{"compound": "Cu6InGa", "space_group": "P-6m2", "system": "neutral Cu vacancy (site 1 of 2), 24-atom cell, from the pure elements", "method": "DFT-r2SCAN", "defect formation enthalpy ΔHf [eV]": 0.67}
{"compound": "intermetallic Zr5Zn(110) surface", "space_group": "P4/mmm", "system": "4.5 Å thin film", "method": "DFT-HSE06", "work function [eV]": 4.01}
{"compound": "Sr3NiAl3Ge2", "space_group": "P-62m", "method": "DFT-PBEsol", "bulk modulus [GPa]": 59}
{"compound": "ZrBaSiO5", "space_group": "C2/c", "system": "neutral H interstitial defect (H_{i}), cell size N_atoms = 32", "method": "DFT-r2SCAN", "total magnetic moment per cell [Bohr magnetons]": 1}
{"compound": "intermetallic Li3Tl", "space_group": "Fm-3m", "method": "DFT-r2SCAN", "average DOS within approximately ±0.4 eV of the Fermi level [states/eV per atom]": 0.370}
{"compound": "Y2Se2Te(010) surface", "space_group": "Immm", "system": "8.4 Å thin film", "method": "DFT-HSE06", "surface energy γ [J m⁻²]": 0.36}
{"compound": "intermetallic Pd4Au3Sn2(010) surface", "space_group": "C2/m", "system": "8.3 Å thin film", "method": "DFT-HSE06", "calculated band-gap energy [eV]": 0.00}
{"compound": "La3Y2ScTe6", "space_group": "P-1", "system": "I substituting for Te (next to 3 La, 1 Sc and 2 Y), 1 in 18", "method": "HSE12s", "average DOS within approximately ±0.4 eV of the Fermi level [states/eV per atom]": 0.535}
{"compound": "intermetallic Mg5LaY2", "space_group": "I4/mmm", "method": "DFT-HSE06", "remark": "doubtful: it includes the strain energy of another functional's geometry", "ΔHf [eV atom⁻¹]": -0.15}
{"compound": "intermetallic LaHg2", "space_group": "P6/mmm", "method": "rev-vdW-DF2", "average DOS within approximately ±0.2 eV of the Fermi level [states/eV per atom]": 0.800, "average electron speed at the Fermi level [10⁵ m/s]": 5.120}
{"compound": "intermetallic Ag2Al", "space_group": "Fmmm", "method": "DFT-HSE06", "average DOS within approximately ±0.4 eV of the Fermi level [states/eV per atom]": 0.186}
{"compound": "intermetallic SrAg5In(100) surface", "space_group": "I-4m2", "system": "7.2 Å thin film", "method": "HSEsol", "calculated band-gap energy [eV]": 0.00}
{"compound": "TaW2Mo", "space_group": "Immm", "system": "neutral W-on-Ta antisite, 36-atom cell, from the pure elements", "method": "DFT-r2SCAN", "defect formation enthalpy ΔHf [eV]": 0.35}
{"compound": "Hf5Si3", "space_group": "P63/mcm", "system": "Ge substituting for Si, 1 in 18", "method": "vdW-DF3-opt1", "remark": "doubtful: it includes the strain energy of another functional's geometry", "energy of substitution [eV]": 0.04}
{"compound": "K2RbH2F", "space_group": "I4/mmm", "method": "PET-MAD-S 1.6+D3(BJ) (machine-learned potential)", "frequency of the lowest Γ-point optical mode (negative values denote imaginary frequencies) [cm-1]": 62.82}
{"compound": "Co4InO8 (cobalt indium oxide)", "space_group": "F-43m", "method": "DFT-r2SCAN", "volume [A^3/atom]": 10.4}
{"compound": "cubic titanium monoxide", "method": "GW (G0W0 from PBEsol)", "calculated band-gap energy [eV]": 0.00}
{"compound": "Ag2SbTe2Se", "space_group": "Cm", "method": "DFT-r2SCAN", "average DOS within approximately ±0.4 eV of the Fermi level [states/eV per atom]": 0.581}
{"compound": "HfCuSn", "space_group": "P31m", "system": "Au substituting for Cu, 1 in 9", "method": "SOGGA", "average DOS within approximately ±0.4 eV of the Fermi level [states/eV per atom]": 0.469}
{"compound": "LaAu2Ag2", "space_group": "I4/mmm", "system": "(100) surface, 8.0 Å film", "method": "WC", "remark": "doubtful: it includes the strain energy of another functional's geometry", "surface energy γ [J m⁻²]": 1.30}
{"compound": "Ti2CrRh", "space_group": "P4/mmm", "system": "(110) surface, 4.2 Å film", "method": "DFT (LDA)", "average DOS within approximately ±0.2 eV of the Fermi level [states/eV per atom]": 1.417}
{"compound": "Sr2WAgO6 (strontium tungsten silver oxide)", "space_group": "C2/m", "system": "La on the Sr site (La_{Sr}), substitution level 1/6", "method": "DFT-PBEsol", "average DOS within approximately ±0.4 eV of the Fermi level [states/eV per atom]": 0.213}
{"compound": "zinc metagermanate ilmenite", "system": "Be on the Zn site (Be_{Zn}), substitution level 1/8", "method": "DFT-r2SCAN", "unit-cell edge length a [Å]": 4.934, "cell length c [Å]": 13.93, "average bond length at the dopant site (3 nearest neighbors) [Å]": 1.616, "volumetric strain based on volume per atom [%]": -0.703}
{"compound": "HgZnSeTe", "space_group": "P1", "method": "SOGGA11-X", "calculated largest energy gap near the Fermi level [eV]": 2.633, "calculated HOMO-LUMO gap [eV]": 2.633}
{"compound": "RbY2TlS4 (rubidium yttrium thallium sulfide)", "space_group": "P-6m2", "system": "(11-20)-oriented surface, 10.0 Å thin film", "method": "HISS", "calculated lowest direct band-gap energy E_dir [eV]": 3.326}
{"compound": "intermetallic MgHf2Zr", "space_group": "P4mm", "method": "DFT-PBEsol", "bulk modulus [GPa]": 80}
{"compound": "intermetallic VMnFeCo", "space_group": "F-43m", "method": "DFT-PBEsol", "remark": "doubtful", "average DOS within approximately ±0.4 eV of the Fermi level [states/eV per atom]": 0.745, "near-EF spin polarization [%]": -23.69, "maximum site-projected spin moment [Bohr magnetons]": 2.164}
{"compound": "intermetallic Ag14GaSn", "space_group": "Amm2", "method": "vdW-DF-cx", "average DOS within approximately ±0.4 eV of the Fermi level [states/eV per atom]": 0.281}
{"compound": "intermetallic Ti2CoPd(110) surface", "space_group": "P4/mmm", "system": "9.9 Å thin film", "method": "DFT-PBEsol", "total magnetic moment per atom [Bohr magnetons per atom]": 0.02}
{"compound": "MgAl2O4 spinel", "space_group": "Fd-3m", "system": "Ni substituting for Mg, 1 in 8", "method": "DFT-r2SCAN", "remark": "doubtful: the run may have ended in a false, metastable or unconverged electronic or spin state", "energy of substitution [eV]": 5.00}
{"compound": "intermetallic RhCo2NiAg2", "space_group": "P1", "method": "HSE12s", "total magnetic moment per atom [Bohr magnetons per atom]": 1.06}
{"compound": "Zr3O", "system": "(10-10) film, about 8 Å thick, with S for the outermost O", "method": "vdW-DF3-opt1", "average DOS within approximately ±0.2 eV of the Fermi level [states/eV per atom]": 0.749}